{"compound": "InGaZnO₄ in a low-density amorphous state at 5.53 g/cm³", "system": "Zn atom (bonded to 5 O; 3.97 Å from the defect) at interstitial H (charge -1; as a hydroxyl; nearest metals Ga at 2.3 Å, Ga at 2.4 Å, Ga at 3.0 Å, Ga at 3.0 Å and Ga at 3.1 Å)", "method": "HSE06 on r2SCAN geometries", "remark": "such values missed their lab check; a learned potential made the glass; metals trap two of the electrons, and in HSE06 such forms are almost never as stable as charge +1; includes a lasting rearrangement of the glass; the sign means little, as η is near 1", "zinc-67 quadrupolar coupling C_Q [MHz]": 11.5}